Simulation summary

At the PBEsol level, Pb2CdS2Se (Cm) (+2% biaxial strain in the (001) plane) shows a lowest ω_opt(Γ) (< 0 if imaginary) of 34.19 cm^-1.

According to MACE-MPA-0 (machine-learned potential), Co2PdSn4 (R-3m) (+2.25% biaxial (0001) strain at constant perpendicular cell length) has a lowest ω_opt(Γ) (< 0 if imaginary) of 72.50 cm^-1.

According to PBEsol, Sc4Ga3N7 (R3m) has a compression modulus of 217 GPa.

At the WC level, YZn2Ge (P4/mmm) (under biaxial strain of +2.4% in the (001) plane) shows an electronic DOS in a window of about ±0.2 eV centered on the Fermi energy of 0.315 states/eV per atom and a Fermi velocity averaged over the Fermi surface of 8.599 10⁵ m/s.

At the PBE0 level, Ga3AlSb4 (Cm) shows a computed bandgap of 1.1 eV.

At the vdW-DF3-opt1 level, xenon(II) fluoride (XeF2) (I4/mmm) shows a volume of 20 Å³/atom.

According to PBEsol, ZnVF6 (P312) has a net magnetization of 0.1 Bohr magnetons per atom.

At the PBEsol level, Si5C (P3m1) (+1.6% biaxial (0001) strain at constant perpendicular cell length) shows an electronic DOS in a window of about ±0.2 eV centered on the Fermi energy of 0.122 states/eV per atom, an energy relative to the unstrained structure of 5.438 meV atom⁻¹ and a mean in-plane stress (negative in compression) of 3.210 GPa.

At the PBEsol level, aluminium monoxycarbide (Al2CO) (I-42d) (remark: without LO-TO splitting) shows a highest-frequency Γ mode without LO–TO splitting of 804 cm^-1.

At the PBEsol level, LaIrH6 (R-3m) (under biaxial strain of -1.2% in the (11-20) plane) shows an energy relative to the unstrained structure of 1.296 meV atom⁻¹ and a mean in-plane stress (negative in compression) of -1.960 GPa.

At the r²SCAN level, SrCaZnGa (F-43m) (same cell size and shape as SrCaMgGa) shows a computed bandgap of 0.0 eV.

At the PET-OMat-S (machine-learned potential) level, Ta4CuAu2 (Cmmm) shows a lowest ω_opt(Γ) (< 0 if imaginary) of 49.90 cm^-1.

At the HISS level, Sc3Y2GaN6 (P-6m2) shows a computed minimum direct band gap of 2.949 eV.

According to optB86b-vdW, Ra3CaO4 (Cmmm) has a formation enthalpy of -2.6 eV per atom.

According to rMS-RPBEl, ZrTiFeAl3 (R3m) has a formation enthalpy of -0.4 eV per atom.

At the PBEsol level, Ru5Pt (P-62m) shows a compression modulus of 340 GPa.

At the EAM (force field) level, Pt3Pd2 (P-3m1) shows a volume of 15 Å³/atom.

At the v2-sregTM level, Ga2Al3Sb5 (Imm2) shows a computed minimum direct band gap of 1.163 eV.

At the PET-OMat-S (machine-learned potential) level, V2PdN (R-3m) shows a compression modulus of 195 GPa.

At the HSE06 level, LaInSe2 (Pmn21) shows a computed minimum direct band gap of 1.719 eV.

According to MACE-MPA-0 (machine-learned potential), SrMgZnAl (F-43m) (at 1.5 GPa) has a volume of 23 Å³/atom.

According to r²SCAN, Cs2KRbAu2P2 (Pm) has a volume of 33 Å³/atom.

At the SCAN+rVV10 level, VMnIn (I4mm) shows a computed bandgap of 0.0 eV.

According to BEEF-vdW, SrMgPtGe2 (I-4m2) has a formation enthalpy of -0.6 eV per atom.

At the r²SCAN level, SrAuNiZn (R3m) (remark: doubtful) shows an ab-plane electron-phonon resistivity at 300 K of 51.65 μΩ cm, a 300 K lattice-scattering resistivity along c of 323.0 μΩ cm, a total EPC strength λ of 1.417 and a mean free path of electrons at 300 K of 2.042 nm.

According to PBEsol, Li3SbS4 (P-43m) (+1% biaxial strain in the (001) plane, other dimensions held) has a computed minimum direct band gap of 1.228 eV.

At the PET-OMat-S (machine-learned potential) level, SrCaZnBi2 (Cmc21) shows a compression modulus of 32 GPa.

According to SCAN, NbIrSn (F-43m) (remark: doubtful: it includes the strain energy of another functional's geometry) has a formation enthalpy of -0.8 eV per atom.

At the PBEsol level, Ag2CdSnSe2Te2 (Fmm2) shows a compression modulus of 48 GPa.

At the r²SCAN+rVV10 level, MgScCo2Ni2 (Imm2) shows a volume of 13 Å³/atom.

At the r²SCAN level, SrCaZnN2 (I4mm) shows a volume of 18 Å³/atom.

At the HSE06 level, NaLa2RbTe4 (P2/m) shows a computed bandgap of 2.2 eV.